polar orthorhombic (Pca21) Hf0.5Zr0.5O2 with Mg on 3.12% of the cation sites and compensating vacancies on 1.56% of the O sites, (001) film at +3% biaxial strain, one quasi-random Zr16Hf15MgO63 cell by HSE06 on r2SCAN+rVV10 geometries (remark: not checked against measurements) => calculated VBM–CBM gap (counting any defect levels) 5.22 eV
oxygen-doped wurtzite AlN (6.25% of the anion sites) with 2.08% compensating cation vacancies, (0001) thin film biaxially strained by +1%, Al47N45O3 simulation cell by HSE06 on r2SCAN+rVV10 geometries (remark: this method missed its lab check) => calculated VBM–CBM gap (counting any defect levels) 4.52 eV